Simulation summary

Zr₂Ti₂CoIrSi₄ [C222] was studied in HSE, where its calculated band gap equals 0.00 eV.
ordered Al₀.₂₅In₀.₇₅N [P-43m] was studied in MACE-MPA-0 (machine-learned potential), where its formation energy equals -0.30 eV per atom.
In2Ga3BP6 [Pmm2] was studied in r²SCAN (remark: without LO-TO splitting), where its highest zone-center phonon frequency equals 617 cm⁻¹.
Within mBEEF, CoGe₂ [Pnnm] (remark: doubtful: it includes the strain energy of another functional's geometry) is found to have a formation energy of -0.05 eV per atom.